reaction Mo((CH3)3CN)2(N(CH3)2)2* → Mo((CH3)3CN)(N(CH3)2)2* + (CH3)3CN* on Si-terminated tetragonal MoSi2(112) precovered with 15.7 Si per nm², slab cell with a surface area of 1.65 nm²
functional: harmonic transition-state theory on rev-vdW-DF2
remark: this method missed its lab check on clean surfaces' barriers; the surface itself rearranges; the layer rearranges into a lower form than its reference; the search may have missed a lower arrangement of the layer; the layer is metastable; only an estimate, as no saddle converged; may be too fast, as any rise to the separated fragments isn't counted
200 °C forward rate constant, log10(k/s⁻¹): -1.6
300 °C forward rate constant, log10(k/s⁻¹): 0.8
400 °C forward rate constant, log10(k/s⁻¹): 2.4
log10 of the reactive uptake coefficient per gas-surface collision at T = 300 °C: 0.0